Task: estimate the r2SCAN with HSE06 band edges result for interstitial Ar in cubic SrTiO3 (Pm-3m) (remark: the carriers may be the host's own; a lower state may be missing; the guest may have taken a host atom's site).
Answer: no-phonon line energy for electron trapping by the defect in charge state +1 1.92 eV, Franck-Condon shift dFC for capture of an electron by a center of charge +1 1.64 eV, mean phonon energy ħω for electron capture at q = +1 70 meV, Huang–Rhys factor (lower bound) for electron capture in the +1 charge state 23.2 and classical ΔEb for nonradiative electron capture at charge +1 0.01 eV

Task: estimate the LAK ΔSCF on r2SCAN geometries result for an O atom (of a hydroxyl; neighbours Zn at 1.94 Å (which has 4 O), Zn at 2.03 Å (4 O), In at 2.49 Å (4 O); H at 0.979 Å; 0.98 Å from the defect) at interstitial H (charge -1; as a hydroxyl; nearest metals Zn at 2.3 Å, Zn at 2.4 Å, In at 3.0 Å, Ga at 3.0 Å and In at 3.0 Å) in amorphous InGaZnO4 cooled from the melt at 270 K/ps (remark: a learned potential made the glass; metals trap two of the electrons, and in HSE06 such forms are almost never as stable as charge +1; without the cell's charged background, about 0.2 eV higher per unit of positive charge).
Answer: O 1s binding energy relative to the average for oxygen in the defect-free film 1.64 eV

Task: estimate the transition-state theory on RPBE//r2SCAN+rVV10 result for the etch step (*O)3SiF + HF(g) + HF(g) → (*O)2SiF2 + *OH + HF(g) (HF breaking the Si-O back bond, with a second HF as the proton's relay) on α-cristobalite SiO2(101) with 4.9 NH2 per nm² (simulation cell of 1.63 nm²) (remark: r2SCAN+rVV10 missed its lab check on barriers; the products lie above the transition state; the surface is metastable, as it has a lower form).
Answer: log10 of the rate constant in s⁻¹ for passage from the adsorbed state through the TS at 25 °C -14.4, log10 of the rate constant in s⁻¹ for passage from the adsorbed state through the TS at 250 °C -3.2 and log10 of the rate constant in s⁻¹ for passage from the adsorbed state through the TS at 600 °C 2.8

Q: What does PBEsol on rescaled r2SCAN geometries give for the Zr-S pair (Zr on Cu's site and S on Cu's site) in Cu (Fm-3m) (108-site supercell) (remark: the same calculation in r2SCAN missed its lab check on indium's pairs in Cu and Ag)?
A: The binding energy of the lowest-energy configuration found (positive = attractive) is 0.466 eV.

Task: estimate the r2SCAN with semicore states result for a Ga atom (bonded to 5 O at 1.88 to 1.99 Å) in amorphous In-Ga oxide (In:Ga = 1:5) (defect-free, quenched sample 8) (remark: such values missed their lab check; a learned potential made the glass).
Answer: NQCC C_Q for Ga-71 32.1 MHz

Task: estimate the LAK on r2SCAN geometries result for an O atom (bonded to 2 In and 2 Zn at 2.00 to 2.22 Å) in a-InZnO (In:Zn = 2:1) (melt-quench model no. 4, without defects) (remark: such values missed their lab check; a learned potential made the glass).
Answer: ¹⁷O C_Q 1.75 MHz

Task: estimate the HSE06 ΔSCF on r2SCAN geometries result for substitutional Sn on the Ga site neighboring substitutional Be on the Ga site in GaN (charge 0, atom: N with 1 Be at 1.86 Å, 2 Ga at 1.95 Å and 1 Sn at 2.03 Å, 1.9 Å from the defect) (remark: such values missed their lab check).
Answer: N 1s binding energy shift with respect to the pristine bulk -0.01 eV

Q: What does r2SCAN on HSE06 geometries give for substitutional Zr on the Y site neighboring substitutional Si on the Y site in cubic Y2O3 (charge +1, spin 1/2, on the Y site with 6 O at a mean 2.28 Å and the Y site with 6 O at a mean 2.28 Å, about C1 symmetry, nucleus: O with 3 Y at 2.25 to 2.28 Å and 1 Zr at 2.27 Å, 2.27 Å from the atom with the most spin) (remark: this charge is never the stable one; in a test radical the isotropic part was over 25% off the all-electron value)?
A: The ¹⁷O A_iso is -16.2 MHz and the uniaxial hyperfine constant b of the oxygen-17 nucleus (A∥ = a + 2b) is -4.66 MHz.

Q: What does a mean-field microkinetic model on r2SCAN+rVV10//rev-vdW-DF2 (worse than guessing on published processes) give for thermal ALD of HfN on Hf/N-terminated HfN(100) from Hf(N(CH3)2)3Cp, then N2H4 (doses: 10 Pa for 2 s then 100 Pa for 10 s, with 5 s purges) (remark: this model missed its lab check; the model lacks some of a nitride's states, so a lack of growth may be false; growth from the precursor alone may be false; the model has no sink for the precursor's carbon, so any that stays limits growth; saturation is unsure, as dense layers rebuild the surface; no growth of HfN, with solid C favoured; that may be false, as this functional puts deposition too far uphill)?
A: The net Hf deposition per ALD cycle at 200 °C is 0.00 atoms/nm² and the net N deposition per ALD cycle at 200 °C is 0.00 atoms/nm².

Task: estimate the r2SCAN result for amorphous Ti42Si8N50 with one added Sb atom (relaxed from the largest voids, site-averaged) (remark: a learned potential made the glass).
Answer: Bader partial charge of antimony at rest, not at the saddle point -0.55 e, volume assigned to antimony at rest by Bader partitioning of the charge density 29.8 Å³, atomic magnetic moment of Sb at a local energy minimum 0 μB and nearest-neighbour distance from Sb at its equilibrium position 2.45 Å

Task: estimate the binary-encounter-Bethe (BEB) theory on Hartree-Fock orbitals with an ωB97M-V threshold result for gaseous CoEt(CO)3 (name: tricarbonyl(ethyl)cobalt) (remark: not checked against measurements; its ionization threshold is unsure).
Answer: total electron ionization cross section at 8 eV 0.0630 Å² and total electron ionization cross section at 12 eV 1.03 Å²

Task: estimate the r2SCAN+rVV10//rev-vdW-DF2 result for Al(N(CH3)2)3 adsorbed on Al-terminated D023-ZrAl3(110) (remark: the same calculation in rev-vdW-DF2 missed its lab check on binding energies).
Answer: harmonic free energy of adsorption at 10 Pa and 200 °C -1.51 eV, harmonic free energy of adsorption at 10 Pa and 300 °C -1.19 eV and harmonic free energy of adsorption at 10 Pa and 400 °C -0.88 eV

Task: estimate the transition-state theory with Eckart tunneling on PW6B95-D3(BJ)//ωB97X-D3(BJ) result for the gas-phase formation of SnH4 and AlH2(CH3) from SnH3(CH3) and AlH3 via ligand exchange (remark: not checked against measurements).
Answer: log₁₀ of the second-order rate constant (cm³ molecule⁻¹ s⁻¹) in the infinite-pressure limit at 100 °C -18.3, log₁₀ of the second-order rate constant (cm³ molecule⁻¹ s⁻¹) in the infinite-pressure limit at 200 °C -17.2, log₁₀ of the second-order rate constant (cm³ molecule⁻¹ s⁻¹) in the infinite-pressure limit at 300 °C -16.4 and log₁₀ of the second-order rate constant (cm³ molecule⁻¹ s⁻¹) in the infinite-pressure limit at 400 °C -15.9

Q: What does r2SCAN give for Zr on Ba's site in rhombohedral BaTiO3 (R3m)?
A: The Zr–O nearest-neighbour bond length for charge +2 is 2.06 Å and the zirconium displacement from the lattice site in the +2 charge state is 0.81 Å.

Task: estimate the HSE06 (relaxed in HSE06) result for one F atom replacing one O atom in amorphous In-Ga-Zn oxide (In:Ga:Zn atomic ratio 3:2:1) (O site with d(O–Ga) = 1.91 Å, d(O–In) = 2.17, 2.21 Å and d(O–Zn) = 2.24 Å in the defect-free cell, εF at CBM, μ = ½E(F2) and ½E(O2)) (remark: a learned potential made the glass; not checked against measurements; one site in one model; includes a lasting rearrangement of the glass).
Answer: energy of formation for charge state +1 -1.19 eV

Task: estimate the r2SCAN with HSE06 band edges result for a Pd interstitial defect in C-type La2O3 (at the chemical-potential limit giving the lowest formation energy, Δμ(Pd) = 0 eV (elemental reference)) (remark: a lower state may be missing; the defect may not keep this charge in a larger cell; not checked against measurements).
Answer: charge-state -4 formation energy (EF at the VB maximum) 20.07 eV

Q: What does DD-r2SCAN give for C on Si's site next to Hf on Si's site in β-Si3N4 (P63/m) (net spin 0 μB at charge 0 and 1 μB at charge -1)?
A: The ΔQ in the one-dimensional configuration coordinate diagram (0/-1) is 1.62 amu^½ Å and the peak atomic displacement for the 0/-1 charge-state pair is 0.14 Å.

Q: What does PBEsol ΔSCF on r2SCAN geometries give for a Si antisite on the C site neighboring substitutional As on the Si site in 4H-SiC (P6_3mc) (4H polytype, charge -1, on the C site with 4 Si at 1.88 to 1.90 Å and the Si site with 4 C at 1.88 to 1.89 Å, atom: As with 3 C at 2.06 to 2.07 Å and 1 Si at 2.23 Å, part of the defect) (remark: such values missed their lab check; less sure, as charge may have moved towards the hole)?
A: The As 3d BE shift referenced to the arsenic-on-silicon defect with charge +1 is -2.63 eV.

Q: What does rev-vdW-DF2 give for the reaction Ir(EtCp)(cod)* → Ir(cyclo[C(CHCH3)CHCHCHCH])(cod)* + H* on Ir(211) precovered with 7.7 CO per nm² (1.82 nm² cell, cod: 1,5-cyclooctadiene) (remark: this method missed its lab check on clean surfaces' barriers; the clean surface was searched harder than the layer; it binds differently on the clean surface)?
A: The difference in gas-referenced transition-state energy between the covered and clean surfaces (covered − clean) is 2.34 eV.

Q: What does PBE0-D3(BJ)/SMD//B3LYP-D4 with no outer waters and a literature proton hydration energy give for the aqueous half-reaction [Cu(H2PO2)(H2O)5]⁺ + e⁻ ⇌ [Cu(H2PO2)(H2O)2] + 3 H2O (ligand, in any protonation state: hypophosphite) (remark: the same calculation in ωB97M-V/SMD missed its lab check; the method's mean absolute error on like measurements is 0.38 V)?
A: The standard electrode potential relative to the standard hydrogen electrode (SHE) is 0.42 V.

Q: What does r2SCAN+rVV10//rev-vdW-DF2 give for the surface reaction SiI3N(C(CH3)(NCH3))(CH3)(ads) → SiI2N(C(CH3)(NCH3))(CH3)(ads) + I(ads) on CoSi2(110) (Co/Si termination) (remark: the same calculation in rev-vdW-DF2 missed its lab check; the saddle has no imaginary mode on a rigid slab; DFT didn't follow the whole path)?
A: The energy of the activated complex relative to the reactant in the gas phase is -1.22 eV.

Q: What does PBEsol at r2SCAN's lattice give for Ge on Al's site next to Si on Al's site in α-Al2O3 (R-3c) (charge -2, C3 symmetry, local vibrational mode: the highest of 2, 2-fold degenerate) (remark: its lab check passed, but had no case like this)?
A: The harmonic frequency is 960 cm⁻¹.

Q: What does PBEsol on HSE06 geometries give for interstitial H (charge +1; 2.1 Å into the amorphous SiO2 from the interface; nearest its centre are H at 0.0 Å, O at 1.0 Å and O at 2.1 Å) in a stack of amorphous SiO2 with an orthorhombic Hf0.5Zr0.5O2(100) overlayer (remark: atoms' shifts narrowly missed their lab check; one small model of the interface; the alloy is an ordered stand-in)?
A: The defect-induced initial-state Si 2p binding-energy shift for one atom 3.0 Å from the defect center (higher-valued of 2 site types at that distance) is 0.41 eV, the defect-induced O 1s BE shift in the initial-state approximation (one atom, 3.0 Å from the defect center) is 0.43 eV, the defect-induced O 1s BE shift in the initial-state approximation (one atom, 3.3 Å from the defect center) is 0.20 eV, the defect-induced Si 2p BE shift in the initial-state approximation (one atom, 3.3 Å from the defect center) is 0.38 eV, the defect-induced O 1s BE shift in the initial-state approximation (one atom, 3.4 Å from the defect center) is 0.17 eV and the initial-state O 1s core-level shift (CLS) in binding energy due to the defect for a single atom at 3.5 Å from its centre (lower in value of 2 inequivalent sites there) is 0.17 eV.

Task: estimate the r2SCAN result for a monolayer of NbOI2-structured TaOClBr with its Cl above and its Br below (geometry optimization started from a polar phase) (remark: not checked against measurements; it has no polar well).
Answer: valence band edge Ev relative to the vacuum above the top surface -6.020 eV and CBM vs. vacuum (top surface) -4.845 eV

Task: estimate the LAK on r2SCAN geometries result for an O atom (bonded to 3 In and 1 Zn at 1.94 to 2.44 Å) in amorphous In-Ga-Zn-O (In:Ga:Zn = 2:1:3) (melt-quench model no. 7, without defects) (remark: such values missed their lab check; a learned potential made the glass).
Answer: ¹⁷O C_Q 3.88 MHz

Task: estimate the r2SCAN result for the 105 O atoms in amorphous In-Ga-Zn-O (In:Ga:Zn = 10:1:1) (melt-quench model no. 6, without defects) (remark: not checked against measurements; a learned potential made the glass).
Answer: initial-state σ(ΔEB) of O 1s across atoms 0.33 eV, lowest initial-state O 1s BE shift relative to the site average -0.77 eV and highest O 1s binding energy shift from the atoms' average in the initial-state approximation 0.90 eV

Task: estimate the r2SCAN on r2SCAN+rVV10 geometries result for the reaction Al-O + HBr → Al-Br + H-O of one molecule with one Al-O bond in a-Al2SiO5 (for cleavage of one 1.92 Å bond chosen for its low transition- and final-state energies, with attack on Al bound to 5 O and the leaving O bridging 3 Al at 124° and 127° to the cleaved bond) (remark: barely checked against measurements; a learned potential made the glass; probably about 0.2 eV too low, to judge by coupled cluster on molecules; the search is unsure in glasses with a metal).
Answer: transition-state energy relative to the gas-phase molecule and pristine glass 0.17 eV and Ea (from the molecule's lowest state next to the bond) 0.41 eV

Q: What does rev-vdW-DF2 give for atomic Si adsorbed on Si-terminated TaSi2(10-12) precovered with 7.9 Si per nm² (1.53 nm² cell) (remark: this method missed its lab check on clean surfaces)?
A: The formation energy w.r.t. SiH4(g) + H2(g) is 0.01 eV and the ΔE_ads relative to the clean surface (positive = weaker adsorption) is 0.35 eV.

Q: What does harmonic transition-state theory on optB88-vdW//rev-vdW-DF2 give for H transfer to the surface (SiH3CH3* → SiH2CH3* + H*) on the Si-terminated (112) slab of tetragonal MoSi2 with a preadsorbed I layer of 5.6 atoms nm⁻² (in-plane cell area 1.24 nm²) (remark: the same calculation in rev-vdW-DF2 missed its lab check on clean surfaces' barriers; the surface itself rearranges; the barrier may be far too high, as the path may not begin at the reactant's lowest pose; the layer rearranges into a higher form than its reference, and a lower one may exist; the search may have missed a lower arrangement of the layer)?
A: The log10 k_fwd (s⁻¹) at 200 °C is 0.4, the log10 k_fwd (s⁻¹) at 300 °C is 2.4 and the log10 k_fwd (s⁻¹) at 400 °C is 3.9.

Q: What does B2GP-PLYP-D3(BJ)//ωB97X-D3(BJ) give for the gas-phase dissociative electron attachment e⁻ + PtCpMe3 → PtCpMe2⁻ + CH3 (remark: not checked against measurements)?
A: The thermodynamic energy threshold E_thr at 0 K is 0.64 eV.

Task: estimate the PBEsol + Landauer transport result for C solute at the Σ19(116)[1-10] symmetric tilt GB in bcc W (interstitially segregated, 3.23 solute atoms per square nanometre) (remark: the same calculation in r2SCAN missed its lab check on pure metals' clean boundaries; the functionals differ widely on the added resistance; may not be converged).
Answer: increase in resistance-area product over the clean boundary -0.060 fΩ m², specific resistance 1.13 fΩ m², average reflection probability R 51.9 % and Landauer–Büttiker conductance per unit area 0.4611 ×10¹⁵ S/m²

Task: estimate the G0W0@ωB97X-D3(BJ)//ωB97X-D3(BJ) result for gaseous PFBr2 (name: dibromofluorophosphine) (remark: not checked against measurements).
Answer: ionization energy of occupied level 10, counted from the highest, degenerate levels grouped 20.7 eV, ionization energy of occupied level 11, counted from the highest, degenerate levels grouped 24.8 eV, ionization energy of occupied level 12, counted from the highest, degenerate levels grouped 25.8 eV and ionization energy of occupied level 13, counted from the highest, degenerate levels grouped 38.4 eV